Computed values

Crystal, Space group, Method, Energy of formation [eV per atom]
niobium gallium nitride Nb₂GaN, P6₃/mmc, r2SCAN, -0.8
intermetallic Zr₂MnZn₃, R-3m, r2SCAN, -0.3